Computed values

Al(CH3CH(CH2)CH3)2(CH2CHCH2) adsorbed on Al/Co-terminated CoAl(110)
functional: rev-vdW-DF2
remark: a bond is so stretched that an adsorbate may be little more than its pieces; the program warned about an electronic state; some starts fell apart, so it may be short-lived
adsorption zero-point energy difference, adsorbed minus free state: -0.08 eV
net atoms-in-molecules (AIM) charge of the adsorbate: -0.12 e
ΔΦ_ads at an area of 1.6 nm² per adsorbate: -0.49 eV
highest harmonic vibrational frequency of the adsorbate: 3048 cm⁻¹

MoOI3 adsorbed on Mo(110)
functional: rev-vdW-DF2
remark: some starts fell apart, so it may be short-lived
adsorption zero-point energy difference, adsorbed minus free state: 0.01 eV
net atoms-in-molecules (AIM) charge of the adsorbate: -1.85 e
ΔΦ_ads at an area of 1.12 nm² per adsorbate: -0.72 eV
highest harmonic vibrational frequency of the adsorbate: 422 cm⁻¹

HN(CH₃)₂ adspecies on the Si termination of tetragonal WSi₂(112)
functional: rev-vdW-DF2
adsorption zero-point energy difference, adsorbed minus free state: 0.08 eV
net atoms-in-molecules (AIM) charge of the adsorbate: 0.00 e
ΔΦ_ads at an area of 1.24 nm² per adsorbate: -1.11 eV
highest harmonic vibrational frequency of the adsorbate: 3306 cm⁻¹

SiCl₃CH₃ on Ni(111)
functional: rev-vdW-DF2
adsorption zero-point energy difference, adsorbed minus free state: 0.01 eV
net atoms-in-molecules (AIM) charge of the adsorbate: -0.02 e
ΔΦ_ads at an area of 0.85 nm² per adsorbate: -0.51 eV
highest harmonic vibrational frequency of the adsorbate: 3036 cm⁻¹